Simulation summary

Within r2SCAN, an O atom (bonded to 1 In, 1 Ga and 2 Zn; 2.89 Å from the defect) at interstitial H (charge -1; as a hydroxyl; nearest metals Zn at 2.7 Å, In at 2.7 Å, Ga at 3.0 Å, Ga at 3.1 Å and In at 3.2 Å) in InGaZnO4 (amorphous, low density, 5.24 g/cm³) (remark: not checked against measurements; a learned potential made the glass; metals trap two of the electrons, and in HSE06 such forms are almost never as stable as charge +1; includes a lasting rearrangement of the glass; without the cell's charged background, about 0.2 eV higher per unit of positive charge; with the core hole its sign may differ) is found to have an initial-state O 1s binding-energy shift (relative to its element's mean in the defect-free film) of 0.04 eV and an initial-state O 1s binding-energy shift (relative to the same atom without the defect) of -0.24 eV.